First-principles data

Within DFT (r2SCAN), ordered In0.2Al0.8As0.8Sb0.2 (I-4m2) is found to have an atomic volume of 25.2 Å3/atom.
Within r2SCAN+D3(BJ)-ATM, Bi3S3O2 (I4/mmm) (uniaxial [100] strain of +1.5%) is found to have a strain energy per atom of 1.444 meV/atom and a uniaxial normal stress (compression negative) of 1.501 GPa.